DFT results

| Compound | Symmetry | Functional | Calculated least direct gap [eV] | Calculated band gap with spin-orbit coupling [eV] | Calculated least direct gap with spin-orbit coupling [eV] |
|---|---|---|---|---|---|
| IO5Rb3 | Cmcm | HSE06 hybrid DFT | 3.90 | 3.91 | 3.91 |